Computed values

1. MgNb₄Fe₅Sb₅ (magnesium niobium iron antimonide) (space group I4̄): r2SCAN meta-GGA (remark: the magnetic order is undecided) total magnetic moment per atom 0.20 μ_B/atom